r2SCAN gives Ca6Ga7Nb3O24 (R-3c) a computed Kane energy of the transition across the least direct gap of 0.00 eV.
r²SCAN+rVV10 gives NaAlSiO4 (P1) a lowest optical vibration at Γ of 36 cm⁻¹ and a highest vibration at Γ, with the longitudinal shift of 1134 cm⁻¹.